DFT results

[PET-OMat-S (machine-learned potential)] Na2HgI4 (I-4), +2% biaxial strain in the (001) plane, other dimensions held: E(ε) − E(0) = 1.527 meV atom⁻¹, average in-plane stress (tensile positive) = 0.244 GPa
[GGA-PBE] VNbO4 (P-421m), spins alternating (100) planes: maximum spin magnetic moment on a single atom = 1.493 Bohr magnetons, energy difference E − E_FM (reference initialized as FM) = 148.7 meV per V atom